{"compound": "ordered In0.75Ga0.25P", "space_group": "R3m", "method": "DFT (PBE)", "volume per atom [Å^3/atom]": 25.0}